At the DFT (r2SCAN) level, Y4FeGe8 (space group Pmm2) shows a shear modulus of 49 GPa and a Young's modulus of 121 GPa.
At the DFT (r2SCAN) level, AgAsO2 (space group P21) shows a bulk modulus of 50 GPa.